First-principles data

- InGaZnO4 quenched into the amorphous state at 270 K ps⁻¹, O atom (bonded to 3 In; 2.74 Å from the defect) at an O vacancy holding two H (charge 0; as two H on metals; the missing O was bonded to 2 In, 1 Ga and 1 Zn; nearest metals Ga at 1.8 Å, In at 2.2 Å, In at 2.3 Å, Zn at 2.3 Å and In at 3.6 Å): r2SCAN meta-GGA (remark: not checked against measurements; a learned potential made the glass; with the core hole its sign may differ) initial-state O 1s binding-energy shift (relative to its element's mean in the defect-free film) -0.11 eV, initial-state O 1s binding-energy shift (relative to the same atom without the defect) 0.29 eV
- amorphous SiO2 with 4.1 OH per nm², reaction O-H* + AlMe3 → O-AlMe2* + CH4 (AlMe3 = trimethylaluminium) at a full inhibitor layer of bis(dimethylamino)dimethylsilane (bound by SiMe2(NMe2)2 + H* → SiC4H12N* + C2H7N; 2.1 per nm²), less one molecule per cell,, 1.45 nm² cell, gas at 10 Pa: transition-state theory on optB88-vdW//r2SCAN+rVV10 (remark: not checked against measurements; one patch of a glass that a learned potential made; the reference layer relaxed to a lower form; the slab has a lower form; with estimated vibrations) Arrhenius activation energy of the reaction from the adsorbed state (250 °C) 0.67 eV, log10 of the rate constant of the reaction from the adsorbed state in s⁻¹ (250 °C) 6.6, log10 of the reverse rate constant in s⁻¹ (250 °C) -4.8, Arrhenius activation energy of desorption of the gaseous product (250 °C) 0.11 eV, log10 of the rate constant of desorption of the gaseous product in s⁻¹ (250 °C) 11.8, log10 of the reaction probability per collision (250 °C) -0.5
- the aqueous equilibrium [TaO(OH)3(H2O)2] + C6H6O ⇌ [Ta(C6H5O)(OH)4(H2O)] + H2O, ligand, in any protonation state: phenolate: ωB97M-V/SMD//B3LYP-D4 with 12 explicit outer waters (remark: not checked against measurements, and ωB97M-V/SMD's mean absolute error on binding constants is 1.8 log units) log10 of the equilibrium constant at 25 °C 2.5, standard Gibbs energy of reaction at 25 °C -14.1 kJ/mol
- an O vacancy near the interface of amorphous La2O3 on amorphous SiO2, 1.8 Å into the amorphous La2O3 from interface 1, total charge 0, reaction: the O vacancy + H2 → 2 H on its cations: r2SCAN + transition-state theory with a kT/h prefactor (remark: one path at one site in one model; the products have a lower arrangement; a lower spin state wasn't relaxed; not checked against measurements) log10 of the zero-point-corrected reverse rate per second (at 125 °C) -19.6, log10 of the zero-point-corrected reverse rate per second (at 400 °C) -6.1